{"formula": "Ni-terminated δ-Ni2Si(100) with subsurface interstitial S", "case": "axes b < a < c, 1.9 S atoms/nm², most stable site up to 2.15 Å deep", "xc": "r2SCAN+rVV10 on rescaled rev-vdW-DF2 geometries", "remark": "the same calculation in rev-vdW-DF2 missed its lab check on pure metals; a host atom moved far off its site", "energy relative to S on the surface [eV]": 2.73}